ωB97M(2) with measured sublimation enthalpies predicts that the reaction MoH2Cp2(g) + 1/3 NH3(g) → Mo(s) + 1/4 CH2CHCCH(g) + 3 CH3CCH(g) + 1/6 N2(g) (remark: the same calculation in ωB97M-V missed its lab check) has a reaction enthalpy at 298 K of 4.23 eV.

ωB97X-D3(BJ) gives gaseous Co(tBu-dad)2⁻ (triplet, anion of: bis(1,4-di-tert-butyl-1,4-diazabutadiene)cobalt) a shortest Co-N distance (center to ligand) of 1.951 Å, a longest Co-N distance (center to ligand) of 2.036 Å, a smallest N-Co-N angle of 82 degrees and a largest N-Co-N angle of 124 degrees.

G0W0@ωB97X-D3(BJ)//ωB97X-D3(BJ) predicts that gaseous OsF4 (name: osmium tetrafluoride) (remark: not checked against measurements; a ground state's spin is unsure) has a binding energy of occupied level 1 (counted from the highest, with levels of like energy grouped) of 11.7 eV, a binding energy of occupied level 2 (counted from the highest, with levels of like energy grouped) of 12.6 eV, a binding energy of occupied level 3 (counted from the highest, with levels of like energy grouped) of 14.3 eV, a binding energy of occupied level 4 (counted from the highest, with levels of like energy grouped) of 14.3 eV, a binding energy of occupied level 5 (counted from the highest, with levels of like energy grouped) of 14.7 eV and a binding energy of occupied level 6 (counted from the highest, with levels of like energy grouped) of 15.0 eV.

DFT-HSE06 gives an O vacancy with added H and NH2 near the interface of SiO2 on Si(001) (model 2) (depth in Si = 0.8 Å, relative to interface 1) (remark: one site in one model; a metastable level; a lower structure may be missing; this method missed its lab check) a transition level above valence band of Si (+2/+1) of 0.27 eV and a transition level above valence band of Si (+1/0) of 0.18 eV.